Simulation summary

r²SCAN predicts that Ca7 N9 Nb1 Si2 (P-1) has a bulk modulus of 95 GPa.

r2SCAN+rVV10 predicts that La2Ni2In (Pbam) has a bulk modulus of 69 GPa.

r²SCAN predicts that Ge1 Si2 Ta5 (I4/mcm) has a bulk modulus of 225 GPa.

r²SCAN gives La1 Rh1 S3 (Pnma) a bulk modulus of 99 GPa.